formula; case; method; remark; E_B(Ti 2p3/2) (E_F = 0, calibrated to one experimental line) [eV]; ΔE_B(Ti 2p3/2) relative to the substrate line [eV]; initial-state Ti 2p3/2 chemical shift referenced to the substrate signal [eV]; final-state contribution to the Ti 2p3/2 core-level shift relative to the substrate peak [eV]
bare Ti(0001) slab; "surface Ti atom (bonded to 9 Ti, and to Cl and Hf of the adsorbate; 0.1 Å above the adsorbate-free surface's top heavy atom; one of 4 alike) beside reacted HfCl4 (split into Cl2Hf (on Ti) and 2 × Cl (on Ti)), coverage 0.84 per nm²"; r2SCAN ΔSCF on r2SCAN+rVV10 geometries; "its lab check passed, but had no case like this; other products may be lower"; 453.72; 0.00; 0.11; -0.11